RaZnPF (P4/nmm, no. 129) / DFT (PBEsol) / bulk modulus 59 GPa
GdRuO4 (P21/c, no. 14) / HSE06 hybrid DFT (remark: not the ground state; doubtful: it includes the strain energy of another functional's geometry) / formation energy -2.03 eV/atom
ordered GaP0.125As0.875 (Fmm2, no. 42) / r2SCAN meta-GGA / calculated largest spacing between adjacent energy levels near the Fermi level 1.121 eV / calculated gap between the highest occupied and lowest unoccupied levels 1.121 eV
Si3CSn2 (Cm, no. 8) / MS2 / density of electronic states g(E) within roughly 0.4 eV on either side of the Fermi level 0.067 states/eV per atom
Ti2TaSb (P4/mmm) / DFT (PBEsol) / θ_D from the mean sound velocity 372.4 K
MgCoO3(0001) (R-3, no. 148), film 18.0 angstroms in thickness / DFT (PBEsol) / work function Φ 6.66 eV
ordered Ta0.5Nb0.5NiSi2 (P4mm, no. 99) / HSE06 hybrid DFT / net magnetic moment μ 0.17 μB per atom
Li2SnI4 (P-1), neutral Li interstitial, 35-atom cell, from the pure elements / SevenNet-0+D3(BJ) (machine-learned potential) / defect formation energy -1.70 eV
CaRhSb2 (R3m, no. 160) / PET-OMat-S (machine-learned potential) / single-crystal elastic constant C44 28.81 GPa / VRH Poisson's ratio 0.374 / v_L (polycrystal) 3.694 km/s / transverse acoustic velocity v_T in polycrystalline form 1.658 km/s / θ_D from the mean sound velocity 190.7 K
BaCu2P4(010) (Fddd, no. 70), film 5.0 angstroms in thickness / PET-OMAD-S (machine-learned potential) / E_surf 0.67 J/m2
zinc-blende CdS (F-43m), Ir substituting for Cd, 1 in 16 / SevenNet-0 (machine-learned potential) / ΔE_sub 2.08 eV
TaPd5Al4(101) (P4/mmm, no. 123), film 11.6 angstroms in thickness / DFT (PBEsol) / density of electronic states g(E) within roughly 0.2 eV on either side of the Fermi level 0.543 states/eV per atom
ThRuSi3(100) (I4mm, no. 107), film 4.2 angstroms in thickness / PET-OMat-S (machine-learned potential) / E_surf 1.45 J/m2
CaRuBi2O8 (P2/m, no. 10), V_Bi[0], 24 atoms per supercell / DFT-LDA / density of electronic states g(E) within roughly 0.4 eV on either side of the Fermi level 0.351 states/eV per atom
TaPd9InGa (I4/mmm, no. 139) / MACE-MPA-0 (machine-learned potential) / volume per atom 15.8 Å3/atom
Sr2ScPd7P3 (I-4m2), Ba substituting for Sr, 1 in 4 / OFR2 (remark: doubtful: it includes the strain energy of another functional's geometry) / ΔE_sub 0.42 eV
Fr2SnI4 (I4/mmm), (001) surface, 9.6 Å film / TASK / conduction band minimum below the vacuum level 2.54 eV
Zn3Al (I4/mmm, no. 139) / BEEF-vdW / density of electronic states g(E) within roughly 0.4 eV on either side of the Fermi level 0.297 states/eV per atom
NaInGe (F-43m, no. 216), V_In[0], 24-atom supercell, elemental reference states / DFT (PBEsol) / defect formation energy 2.07 eV
D019 Ti3In (P63/mmc, no. 194), Ta_In, 1 of 6 replaced / DFT (PBEsol) / ΔE_sub 1.11 eV
mu-phase Ta7Ni6(10-11), film 12.5 angstroms in thickness / r2SCAN meta-GGA / E_surf 3.02 J/m2
Cs2CdNiF6 (Fm-3m, no. 225) / r2SCAN+rVV10 (remark: not the ground state) / calculated largest spacing between adjacent energy levels near the Fermi level 2.958 eV / calculated gap between the highest occupied and lowest unoccupied levels 2.958 eV
Ti2NbVO8 (Immm, no. 71) / r2SCAN+D3(BJ) / largest local spin magnetic moment μ_spin 1.548 μ_B
MgInVO4 (Imma, no. 74), Cd_In, 1 of 4 replaced / DFT (PBEsol) / density of electronic states g(E) within roughly 0.4 eV on either side of the Fermi level 0.410 states/eV per atom / near-E_F spin polarization 99.04 % / total spin magnetic moment of the cell 7.001 μ_B / largest local spin magnetic moment μ_spin 1.600 μ_B